First-principles data

A surface Ir atom (bonded to 9 Ir, and to O of the adsorbate; 0.1 Å above the adsorbate-free surface's top heavy atom; one of 5 alike) beside the adsorbed product of the step RuO4 → RuO3* + O* on clean Ir(111) surface (coverage 0.98 × 10¹⁴ cm⁻²) was studied in PBEsol ΔSCF on r2SCAN+rVV10 geometries (remark: its lab check passed, but had no case like this; the product may have lower forms), where its Ir 4f7/2 core-level binding energy (CLBE, Fermi-level reference, aligned to one measured peak) equals 60.64 eV and its ΔEB(Ir 4f7/2) relative to the substrate line equals -0.17 eV.